DFT results

compound & symmetry & case & functional & remark & result \\
\hline
Mo (110), bare & - & reaction [CH3S]* + MoO2Cl2 → Cl* + [CH3S]MoO2Cl at a full inhibitor layer of methanethiol (bound by MeSH → CH3S* + ½ H2; 7.8 per nm²), supercell area of 1.54 nm² & rev-vdW-DF2//r2SCAN+rVV10 & not checked against measurements; an unconfirmed saddle; the adsorbed precursor is ionized, so this holds only at about one per cell & activation barrier (from the adsorbed state) 1.84 eV \\
rutile tin(IV) oxide & P4$_2$/mnm, no. 136 & $\mathrm{Al_{Sn}}$ center, charge +1, spin 1, about C1 symmetry, nucleus: Sn with 6 O at 2.06 to 2.11 Å, 3.64 Å from the atom with the most spin, mean of 2 alike & DD-PBE0 on HSE06 geometries & the isotropic part lacks core polarization & isotropic ¹¹⁹Sn hyperfine coupling a 12.5 MHz; axial ¹¹⁹Sn hyperfine coupling b (A∥ = a + 2b) 0.30 MHz \\
amorphous ZrO2 between TiN(001) electrodes & - & Ti atom (bonded to 5 N at 2.04 to 2.14 Å; in the electrode's outer plane) in a stack & r2SCAN ΔSCF & atoms' shifts narrowly missed their lab check; one small model of the interface; the stack has a lower, rebuilt form & core-level Ti 2p3/2 binding energy (from the Fermi level, calibrated to one measured line) 455.05 eV; core-level Ti 2p binding-energy shift (relative to the mean line inside the electrode) -0.08 eV \\
Al(110) slab, initially bare, with O surface coverage of 2.2 atoms per square nanometre & - & cell area 0.90 nm² & r2SCAN+rVV10 & - & mean Bader charge before the modification (surface Al bonded to 1 O of the added atoms) -0.07 e; mean Bader charge after the modification (surface Al bonded to 1 O of the added atoms) 0.61 e; mean length of the intact back bonds to Al before the modification (surface Al bonded to 1 O of the added atoms) 2.789 Å; mean length of the intact back bonds to Al after the modification (surface Al bonded to 1 O of the added atoms) 2.807 Å \\
D022-TiGa$_3$ & - & r2SCAN-relaxed structure & r2SCAN & - & mean Fermi velocity 6.80 ×10⁵ m/s \\
cubic Laves phase Al$_2$Lu & - & (111)-oriented single crystal, current direction [10$\bar{1}$], completely diffuse boundary scattering at the surfaces & r2SCAN + a Boltzmann size-effect model & not checked against measurements; its bulk resistivity comes from a calculation that missed its lab check & thin-film resistivity at 295 K (5 nm thick) 35.4 μΩ cm; thin-film resistivity at 295 K (10 nm thick) 27.9 μΩ cm; thin-film resistivity at 295 K (20 nm thick) 24.1 μΩ cm \\
wet-etch step in which HF in water breaks the Si-C bond of the SiC or SiCO model cluster Si(CH$_2$SiH$_3$)$_2$F-CH$_2$SiH$_3$ & - & with 3 extra explicit water molecules and 1 M etchant, via an associative route & PBE0-D3(BJ)/SMD//B3LYP-D4 & this method missed its lab check & Gibbs energy of the reactant complex relative to the separated reactants (25 °C) 25.7 kJ/mol; Gibbs energy of the intermediate relative to the separated reactants (adduct, 25 °C) 69.8 kJ/mol; Gibbs energy of the second transition state relative to the separated reactants (Si-C breaks and 2 H transfers, 25 °C) 164.2 kJ/mol; Gibbs energy of the product complex relative to the separated reactants (25 °C) -62.2 kJ/mol \\
gaseous SeH(SH) & - & - & PBE0-D3(BJ) & - & Se-H distance (centre to ligand) 1.472 Å; Se-S distance (centre to ligand) 2.190 Å; intrinsic atomic orbital charge on the central Se -0.03 e; Bader charge on the central Se 0.21 e \\
system of two uncharged Zn atoms in free space & - & most stable electronic state found, E = 0 for the dissociated atoms & scalar-relativistic MP2 & not checked against measurements & interaction energy (0.7 Å apart) 457.0 eV; interaction energy (0.8 Å apart) 273.0 eV; interaction energy (1 Å apart) 102.3 eV; interaction energy (1.1 Å apart) 62.76 eV; interaction energy (1.2 Å apart) 39.51 eV; interaction energy (1.3 Å apart) 25.56 eV \\
a-SiO$_2$ (4.1 OH/nm²) & - & inhibitor layer of (dimethylamino)trimethylsilane (bound by SiMe3(NMe2) + H* → SiC3H9* + C2H7N), supercell area of 1.45 nm² & HSE06-D3(BJ)//r2SCAN+rVV10 & r2SCAN+rVV10 missed its lab check on layers' densities and losses; one patch of a glass that a learned potential made; the slab has a lower form & reaction energy per added molecule (from 0 to 0.7 per nm²) -1.11 eV; reaction energy per added molecule (from 0.7 to 1.4 per nm²) -1.12 eV; reaction energy per added molecule (from 1.4 to 2.1 per nm²) -0.90 eV; reaction energy per added molecule (from 2.1 to 2.8 per nm²) -0.68 eV; reaction energy per added molecule (from 2.8 to 3.4 per nm²) -0.20 eV \\
anatase TiO$_2$:Zr (4 Zr_Ti per 8 f.u.) & - & one quasi-random realization, no residual stress & HSE06 on r2SCAN+rVV10 geometries & the same calculation in r2SCAN+rVV10 missed its lab check; these methods wrongly put other TiO2 phases below rutile & energy relative to the rutile phase -102.1 meV per formula unit \\
(100) slab in vacuum with 12 cation layers cleaved from bulk rock-salt AlN (space group Fm-3m) & - & nothing adsorbed on either face & one-shot HSE06 on r2SCAN+rVV10 orbitals and geometries & not checked against measurements; the k-mesh can miss a band edge & ionisation energy (mean of both faces) 5.45 eV; electron affinity (mean of both faces) 1.05 eV; calculated band gap (counting any surface states) 4.40 eV \\